crystal; case; theory; length of the new Si-Si bond in the product [Å]
H/Si(100)-(2×1) with one H at each end of every dimer; reaction Si-H* + Si(NMe2)4 → Si-Si(NMe2)3* + HNMe2 (ligand exchange on a hydrogen-ended surface), A_cell = 1.18 nm²; r2SCAN+rVV10; 2.38